Task: estimate the r2SCAN+rVV10 result for a (001) slab of Ag3SnSe2S2 (C2, monoclinic) (terminated by half a layer of Ag over Se).
Answer: average surface stress (fxx + fyy)/2 (positive in tension) 0.2 N/m

Q: What does r2SCAN give for a (10-10) slab of NiTi3S6 (R-3, rhombohedral) (terminated by NiTi3S6 over NiTi3S6)?
A: The average surface stress (fxx + fyy)/2 (positive in tension) is -0.2 N/m.

Q: What does r2SCAN give for a (110) slab of Sc4Sb3Se (Cmmm, orthorhombic) (terminated by half a layer of SbSe over 2 Sc)?
A: The average surface stress (fxx + fyy)/2 (positive in tension) is -0.5 N/m.

Q: What does r2SCAN give for a (10-10) slab of Ag3F4 (P63/m, hexagonal) (terminated by Ag over F)?
A: The average surface stress (fxx + fyy)/2 (positive in tension) is 0.9 N/m.

Q: What does r2SCAN+rVV10 give for a (111) slab of CsCl-type tin telluride (terminated by half a layer of Te over Sn)?
A: The average surface stress (fxx + fyy)/2 (positive in tension) is 1.8 N/m.

Q: What does r2SCAN+rVV10 give for a (10-110) slab of Ca4MgSe5 (R-3m, rhombohedral) (terminated by Ca4MgSe5 over Ca4MgSe5)?
A: The average surface stress (fxx + fyy)/2 (positive in tension) is 1.0 N/m.

Task: estimate the r2SCAN result for the (100) surface of ZrTi2Ga4 (I4/mmm) (ending in 2 Ga over ZrTi2).
Answer: average surface stress (fxx + fyy)/2 (positive in tension) 3.1 N/m

Task: estimate the r2SCAN result for a (010) slab of enargite Cu3AsS4 (terminated by CuAsS2 over Cu2S2).
Answer: average surface stress (fxx + fyy)/2 (positive in tension) 1.3 N/m

Q: What does r2SCAN give for a (110) slab of cubic cadmium sulfide (F-43m, cubic) (terminated by CdS over CdS)?
A: The average surface stress (fxx + fyy)/2 (positive in tension) is 0.1 N/m.

Q: What does r2SCAN give for a (001) slab of Ni3Sn2 (Pnma, orthorhombic) (terminated by Sn over 3 Ni)?
A: The average surface stress (fxx + fyy)/2 (positive in tension) is 1.7 N/m.

Task: estimate the r2SCAN+rVV10 result for a (103) slab of germanium monosulfide (Pmma, orthorhombic) (terminated by S over Ge).
Answer: average surface stress (fxx + fyy)/2 (positive in tension) 0.0 N/m

Task: estimate the r2SCAN result for a (111) slab of NpPd3 (Pm-3m, cubic) (terminated by NpPd3 over NpPd3).
Answer: average surface stress (fxx + fyy)/2 (positive in tension) 2.0 N/m

Q: What does r2SCAN give for a (110) slab of Y11In6Ge4 (I4/mmm, tetragonal) (terminated by half a layer of Ge over 2 In)?
A: The average surface stress (fxx + fyy)/2 (positive in tension) is 0.6 N/m.

Q: What does r2SCAN give for a (0001) slab of ω-hafnium (terminated by half a layer of Hf over 2 Hf)?
A: The average surface stress (fxx + fyy)/2 (positive in tension) is 1.2 N/m.

Q: What does r2SCAN give for a (100) slab of LaB2C2 (P4/mbm, tetragonal) (terminated by half a layer of La over B)?
A: The average surface stress (fxx + fyy)/2 (positive in tension) is -0.4 N/m.

Task: estimate the r2SCAN result for a (001) slab of DyCuAs2 (P4/nmm, tetragonal) (terminated by half a layer of As over Dy).
Answer: average surface stress (fxx + fyy)/2 (positive in tension) -0.2 N/m